First-principles data

r²SCAN gives ZrAuGe2 (I4/mmm) a states at Fermi level with spin-orbit coupling of 0.48 per eV per atom.

r²SCAN gives AgAu$_3$La$_3$ (No. 44) a states at Fermi level with spin-orbit coupling of 0.68 per eV per atom.

r²SCAN predicts that hexagonal Laves phase HoOs$_2$ has a states at Fermi level with spin-orbit coupling of 0.96 per eV per atom.

r²SCAN predicts that Cu$_4$Ni$_5$Pt$_4$ (No. 87) has a states at Fermi level with spin-orbit coupling of 0.91 per eV per atom and a cohesive energy with spin-orbit coupling of 4.63 eV/atom.

r²SCAN predicts that Au$_3$Mg (No. 139) has a states at Fermi level with spin-orbit coupling of 0.25 per eV per atom.

r²SCAN gives Ni9SnSi2 (P4/mmm) a states at Fermi level with spin-orbit coupling of 0.42 per eV per atom.

r²SCAN predicts that HfScZr (No. 107) has a states at Fermi level with spin-orbit coupling of 1.46 per eV per atom and a cohesive energy with spin-orbit coupling of 5.12 eV/atom.

r²SCAN predicts that Co$_3$Se$_2$Te$_2$ (No. 12) has a states at Fermi level with spin-orbit coupling of 0.32 per eV per atom.

r2SCAN+rVV10 gives Br6I2LiRb (P1, No. 1) a states at Fermi level with spin-orbit coupling of 0.11 per eV per atom.

r2SCAN+rVV10 gives La$_4$SrTe$_6$ (No. 63) a states at Fermi level with spin-orbit coupling of 0.36 per eV per atom.

r²SCAN gives Au3GaSi (Cmcm) a states at Fermi level with spin-orbit coupling of 0.39 per eV per atom.

r²SCAN gives Y3HfAs4 (Cmmm) a states at Fermi level with spin-orbit coupling of 0.21 per eV per atom.

r²SCAN predicts that Au$_7$Cd$_{16}$Na$_6$ (No. 225) has a states at Fermi level with spin-orbit coupling of 0.34 per eV per atom.

r2SCAN+rVV10 predicts that Ra3Mg2Sb4 (C2/m) has a states at Fermi level with spin-orbit coupling of 0.08 per eV per atom.

r2SCAN+U+rVV10 predicts that FeI$_6$Mn (No. 12) has a states at Fermi level with spin-orbit coupling of 0.52 per eV per atom.

r²SCAN predicts that URuB4 (Cmmm) has a states at Fermi level with spin-orbit coupling of 0.55 per eV per atom.